First-principles data

Q: What does r²SCAN give for an O atom (bonded to 2 In and 2 Ga; 2.76 Å from the defect) at an O vacancy holding one H (charge +1; as H on metal; the missing O was bonded to 1 In and 3 Ga; nearest metals Ga at 1.9 Å, Ga at 2.1 Å, Ga at 2.5 Å, In at 2.5 Å and Ga at 3.2 Å) in amorphous In-Ga-Zn oxide (In:Ga:Zn = 1:4:1) (remark: such values missed their lab check; a learned potential made the glass)?
A: The quadrupole coupling C_Q of ¹⁷O is 3.51 MHz and the field-gradient asymmetry η is 0.83.

Task: estimate the PBEsol on HSE06 geometries result for P on Si's site next to a vacancy of Si in 3C-SiC [F-43m] (3C polytype, charge -1, spin 1, about Cs symmetry, nucleus: Si with 4 C at 1.82 to 1.92 Å, 1.82 Å from the atom with the most spin, mean of 2 alike) (remark: the isotropic part lacks core polarization).
Answer: isotropic ²⁹Si hyperfine coupling a 9.04 MHz and axial ²⁹Si hyperfine coupling b (A∥ = a + 2b) -0.41 MHz

Task: estimate the r²SCAN+rVV10 result for one Ar atom in GeO2 in non-crystalline form (remark: not checked against measurements; a learned potential made the glass).
Answer: solution energy at the lowest site (from the free gas, negative if bound, median over 5 cells) -0.24 eV and solution energy at the lowest site with zero-point energy (from the free gas, negative if bound, median over 5 cells) -0.23 eV

Task: estimate the LAK on r²SCAN geometries result for an O atom (bonded to 2 Ga and 1 Zn; 2.95 Å from the defect) at interstitial H (charge +1; as a hydroxyl; nearest metals Ga at 2.5 Å, In at 2.6 Å, In at 2.7 Å, In at 2.8 Å and In at 2.8 Å) in amorphous In-Ga-Zn-O (In:Ga:Zn = 3:2:1) (remark: such values missed their lab check; a learned potential made the glass).
Answer: quadrupole coupling C_Q of ¹⁷O 4.79 MHz